Calculated properties

According to LAK ΔSCF on r2SCAN geometries, an O atom (bonded to 3 Hf at 2.02 to 2.13 Å; 2.7 Å from the defect's centre; 4.5 Å into the monoclinic HfO2(010) from the electrode's outer plane) at interstitial C (2.1 Å into the monoclinic HfO2(010) from the electrode's outer plane) in a stack of (010)-oriented monoclinic HfO2 between two (001)-oriented TiN electrodes (remark: atoms' shifts narrowly missed their lab check; one small model of the interface; the stack has a lower, rebuilt form; includes a wider rearrangement of the stack; atoms move off their sites; the oxide's binding energies are probably too high) has a core-level O 1s binding energy (from the Fermi level, calibrated to one measured line) of 530.60 eV.

According to HSE, near-interfacial V_O in an amorphous Al2O3/SiO2 bilayer, both layers amorphous (5.2 Å into the amorphous Al2O3 from interface 1, total charge 0, reaction: among the atoms of the O vacancy + H2, a step that breaks Al-O, Al-H, Al-H, Al-O, Al-H and Al-O and forms Al-O, Al-O, Al-O and Al-H) (remark: one path at one site in one model; a more direct path may be much lower; the products have a lower arrangement; the end differs between HSE06 and r2SCAN; not checked against measurements) has a reverse barrier of 0.37 eV.

At the r²SCAN level, an O atom (bonded to 1 In and 2 Ga; 2.49 Å from the defect) at an O vacancy with one H 3.9 Å away (charge -1; as H on metal; the missing O was bonded to 1 In, 2 Ga and 1 Zn; the metals nearest to the vacant site are Ga at 1.8 Å, In at 2.0 Å, In at 2.2 Å, Zn at 2.5 Å and In at 3.2 Å) in amorphous In-Ga-Zn-O (In:Ga:Zn = 1:2:1) (remark: such values missed their lab check; a learned potential made the glass; the structure isn't a minimum in HSE06; metals trap two of the electrons, and in HSE06 such forms are almost never as stable as charge +1) shows a quadrupole coupling C_Q of ¹⁷O of 5.15 MHz and a field-gradient asymmetry η of 0.54.

According to HSE06 on r2SCAN geometries, an O atom (bonded to 1 In and 3 Zn; 3.18 Å from the defect) at an O vacancy (charge +2; the missing O was bonded to 2 In and 1 Zn; nearest metals In at 2.1 Å, Zn at 2.2 Å, In at 2.3 Å, Zn at 2.6 Å and Zn at 3.2 Å) in In-Zn-O in the amorphous phase (In:Zn at. ratio 1:2) (remark: such values missed their lab check; a learned potential made the glass) has a quadrupole coupling C_Q of ¹⁷O of 2.30 MHz.